{"compound": "Zn2FeEr", "space_group": "No. 12", "method": "r²SCAN", "crystallographic density D_x [g/cm^3]": 8.41, "ΔE vs. competing phases [meV per atom]": 55, "DOS at the Fermi level [per eV per atom]": 0.54}
{"compound": "Zn2CuO3", "space_group": "No. 115", "method": "r²SCAN", "crystallographic density D_x [g/cm^3]": 5.84, "ΔE vs. competing phases [meV per atom]": 42, "E_coh per atom [eV/atom]": 3.87}
{"compound": "WAl2Te4", "space_group": "No. 89", "method": "r²SCAN+rVV10", "crystallographic density D_x [g/cm^3]": 5.96, "E_coh per atom [eV/atom]": 3.88}
{"compound": "Sn3Hf5Ba", "space_group": "No. 187", "method": "r²SCAN", "crystallographic density D_x [g/cm^3]": 9.64, "ΔE vs. competing phases [meV per atom]": 207, "E_coh per atom [eV/atom]": 5.09, "DOS at the Fermi level [per eV per atom]": 0.49}
{"compound": "ZrCr2O4", "space_group": "No. 88", "method": "r²SCAN+U", "crystallographic density D_x [g/cm^3]": 5.76, "ΔE vs. competing phases [meV per atom]": 108}
{"compound": "OsKCs2O6", "space_group": "No. 25", "system": "without spin polarization", "method": "r²SCAN", "crystallographic density D_x [g/cm^3]": 5.26, "E_coh per atom [eV/atom]": 4.16}
{"compound": "InScN2", "space_group": "No. 33", "method": "r²SCAN", "crystallographic density D_x [g/cm^3]": 5.22, "ΔE vs. competing phases [meV per atom]": 150, "E_coh per atom [eV/atom]": 4.99}
{"compound": "SnSiO4", "space_group": "No. 4", "method": "r²SCAN+rVV10", "crystallographic density D_x [g/cm^3]": 4.82, "ΔE vs. competing phases [meV per atom]": 56, "E_coh per atom [eV/atom]": 5.73}
{"compound": "MoSn2O6", "space_group": "No. 9", "method": "r²SCAN+U", "crystallographic density D_x [g/cm^3]": 6.63, "ΔE vs. competing phases [meV per atom]": 15}
{"compound": "ZrAsF", "space_group": "Pc", "method": "r²SCAN+rVV10", "crystallographic density D_x [g/cm^3]": 6.00, "ΔE vs. competing phases [meV per atom]": 66, "E_coh per atom [eV/atom]": 5.65, "DOS at the Fermi level [per eV per atom]": 0.17}
{"compound": "WSi2", "space_group": "No. 62", "lab value": "WSi2 (MoSi2 type (C11b), I4/mmm): density 9.75 g/cm³ (X-ray density)", "method": "r²SCAN", "crystallographic density D_x [g/cm^3]": 9.42, "ΔE vs. competing phases [meV per atom]": -101, "E_coh per atom [eV/atom]": 6.08, "DOS at the Fermi level [per eV per atom]": 0.08}
{"compound": "RbKAgO4N", "space_group": "No. 3", "method": "r²SCAN", "crystallographic density D_x [g/cm^3]": 3.44, "ΔE vs. competing phases [meV per atom]": 65, "E_coh per atom [eV/atom]": 3.49}
{"compound": "Sc9Au10Mg9Si8S36", "space_group": "No. 1", "system": "without spin polarization", "method": "r²SCAN+rVV10", "crystallographic density D_x [g/cm^3]": 4.52, "E_coh per atom [eV/atom]": 4.62, "DOS at the Fermi level [per eV per atom]": 0.065}
{"compound": "Cu3TiP2", "space_group": "No. 12", "method": "r²SCAN+rVV10", "crystallographic density D_x [g/cm^3]": 6.06, "ΔE vs. competing phases [meV per atom]": 27, "E_coh per atom [eV/atom]": 4.55, "DOS at the Fermi level [per eV per atom]": 0.23}
{"compound": "MoNbGaO7", "space_group": "No. 2", "method": "r²SCAN+rVV10", "crystallographic density D_x [g/cm^3]": 5.53, "ΔE vs. competing phases [meV per atom]": 25, "E_coh per atom [eV/atom]": 5.96}
{"compound": "PdSe2I6", "space_group": "No. 2", "method": "optB86b-vdW", "crystallographic density D_x [g/cm^3]": 5.35, "ΔE vs. competing phases [meV per atom]": 44}